DFT results

Crystal; Space group; Functional; Result
Bi2SnPd8; C2/m; r2SCAN; "distance between the nearest palladium and tin atoms 2.73 Å; distance between the nearest palladium and bismuth atoms 2.75 Å"
Ga2Sr2S5; Pbca; r2SCAN; "distance between the nearest gallium and sulfur atoms 2.23 Å; distance between the nearest strontium and sulfur atoms 2.96 Å"